Simulation summary

Compound, Symmetry, Case, Theory, Result
zircon-type lutetium orthovanadate, I41/amd, -, DFT-r2SCAN, magnetization M 0.00 μB per atom
Ge3 O16 Si1 Ti4, P-42m, -, DFT-HSE06, magnetization M 0.00 μB per atom
H2 Li1 Pd1, P4/mmm, spin-orbit: if heavy, linear response in r²SCAN, λe-ph 0.46
Al2PSe, P-3m1, -, r²SCAN+rVV10, rigidity modulus 25 GPa; Young modulus 62 GPa
Li3 Mn3 Sb2, Cm, -, DFT-r2SCAN, largest local moment 3.85 Bohr magnetons; μ_0M_s 0.00 T; abs((N_↑ − N_↓)/(N_↑ + N_↓)) at EF 0.00 %; magnetic energy difference ΔE = E_other − EFM (lowest-energy other order) -82 meV per magnetic atom
Bi6 Cd1 Cs4 Ga12 P4, I-43m, -, DFT-r2SCAN, E_form -0.32 eV per atom
Ag4 Ba1 Mg1, Cmmm, spin-orbit: if heavy, DFT-r2SCAN, "lowest principal value of ρe-ph at 300 K from r2SCAN with any correction for spin-orbit interaction 9.26 μΩ·cm; ratio of worst-direction to best-direction resistivity in r2SCAN, after any SOC correction 3.36; Ziman resistivity ρe-ph at T = 77 K (r²SCAN plus SOC correction, if any) 3.57 μΩ·cm; relative increase in electron-phonon resistivity with temperature at 300 K in r²SCAN (spin-orbit correction included, if any) 0.344 % per K; r2SCAN Drude scattering time τ of electrons at 300 K, including any SOC correction 10.6 fs; plasma frequency ωp (r²SCAN, with any spin-orbit correction) 5.25 eV"
Al1 Ru2 Sc4 Zn1, P4/mmm, -, "r²SCAN, with independent particles", extinction coefficient κ of the film at a wavelength of 365 nm 2.70; thin-film refractive index (n) at λ = 365 nm 3.16
Al1 Be2 Na1 O4, R-3m, -, DFT-HSE06, calculated energy band gap 7.52 eV
I2 P1 Sb1 Zn4, I-42m, (103) surface plane, r²SCAN+rVV10, E_surf 0.44 J/m^2
Ca1 O3 V1, P21/c, -, r²SCAN+U, atomic volume 10.8 A^3/atom
Cs2Zn3Sn2, I213, -, DFT-HSE06, atomic volume 40.0 A^3/atom